Simulation summary

Task: estimate the an independent-particle absorption spectrum (r2SCAN, shifted to HSE06's gap) result for ordered GeTe0.5Se0.5 [R3m, rhombohedral].
Answer: independent-particle electronic dielectric constant 29.01, polarization anisotropy of the absorption onset 0.15 eV and calculated energy of the absorption threshold above the fundamental gap 0.08 eV